With LDA, we obtain for Sc3ZrSn2 in No. 115 a near-Fermi-level density of states (DOS, window half-width ≈ 0.2 eV) of 0.757 states/eV per atom.
Calculations on Sr2AgAs in No. 225 with MACE-MPA-0 (machine-learned potential) yield an E_f of -0.70 eV per atom.
With AK13, we obtain for CsAg2RhF6 in No. 148 a calculated lowest direct bandgap of 2.502 eV.
With PET-MAD-S 1.6 (machine-learned potential), we obtain for Zn2Sn2SSe2Te in No. 25 a lowest zone-center optical phonon frequency (negative if imaginary) of -118.0 1/cm.